Computed values

We ran WC on Ti₃Zn₂Cd (Cmmm) and found that its density of states within about 0.4 eV of the Fermi level is 0.983 states/eV per atom, its spin polarisation near the Fermi level is -9.29 % and its largest spin moment on one atom is 0.451 μB.
We ran revPBE0 on SnGeCO₆ (P312) (remark: without LO-TO splitting) and found that its highest zone-center phonon frequency is 855 cm-1.
When Ti₅Mo₃ (Pmm2) is calculated with PET-OMat-S (machine-learned potential), the lowest optical phonon at the zone centre (negative if imaginary) is 109.0 cm⁻¹.
We ran SevenNet-l3i5 (machine-learned potential) on K3TlIn2I6 (Cm) and found that its formation energy is -1.10 eV/atom.
We ran rVV10 on C₃S₂ (carbon subsulfide) (Cmce) (under an applied pressure of 0.5 GPa) (remark: without LO-TO splitting) and found that its highest zone-center phonon frequency is 2124 cm-1.
When MgSc₂Sn (P4/mmm) is calculated with vdW-DF-C09, the density of states within about 0.2 eV of the Fermi level is 1.056 states/eV per atom and the mean Fermi velocity is 2.653 10⁵ m/s.
We ran DFT-LDA on SnCSi (P3m1) (remark: without LO-TO splitting) and found that its highest zone-center phonon frequency is 678 cm-1.
We ran r2SCAN+D4 on Ga₂Al₄P₃As₃ (P3m1) and found that its formation energy is -0.59 eV/atom.